Simulation summary

Within r2SCAN+rVV10 with HSE06 band edges, P42/mbc PdSe(001) on I-4 Cu2ZnGeTe4(001) is found to have a VBO (PdSe relative to Cu₂ZnGeTe₄) of -0.478 eV and a CBO (PdSe relative to Cu₂ZnGeTe₄) of 0.0406 eV.